DFT results

- Sc<sub>3</sub>Mg<sub>3</sub>In<sub>2</sub> (Pm): r2SCAN+rVV10 bulk modulus K 61 GPa